First-principles data

Sr4Pb3O10 [I4/mmm, no. 139]
functional: WC
calculated energy band gap: 0.00 eV